Computed values

With DFT (r2SCAN), we obtain for In2Ga2AsSb2P in Pm a highest zone-centre vibration of the computed cell of 309.4 cm⁻¹ and an energy of mixing from In2Ga2AsSb3 and In2Ga2AsP3 in the Pm structure of 36.31 meV/atom.